Simulation summary

Q: What does r²SCAN+rVV10 give for the reaction O-H* + InMe3 → O-InMe2* + CH4 (first ligand exchange) on dried amorphous SiO2, with strained, exposed Si and 1.4 free OH per nm² (1.45 nm² cell) (remark: one patch of a glass that a learned potential made)?
A: The TS bond length of the new H-C bond is 1.49 angstrom, the TS bond length of the new In-O bond is 2.36 angstrom, the saddle-point distance R(O···H) of the bond broken in the reaction is 1.16 angstrom, the saddle-point distance R(In···C) of the bond broken in the reaction is 2.39 angstrom and the saddle-point imaginary-mode frequency (lower bound) is 994 cm^-1.

Task: estimate the r²SCAN+rVV10 result for the reaction O-H* + GaMe2Cl → O-GaMeCl* + CH4 (first ligand exchange) on hydroxylated β-Ga2O3(010) with a terminal-OH coverage of 5.8 per nm² and a bridging-OH coverage of 5.8 per nm² (1.37 nm² surface cell).
Answer: transition-state interatomic distance of the H–C bond made in the reaction 1.34 angstrom, transition-state interatomic distance of the Ga–O bond made in the reaction 2.17 angstrom, transition-state interatomic distance of the O–H bond broken in the reaction 1.33 angstrom, transition-state interatomic distance of the Ga–C bond broken in the reaction 2.18 angstrom and lower bound on the imaginary mode frequency at the first-order saddle point 1086 cm^-1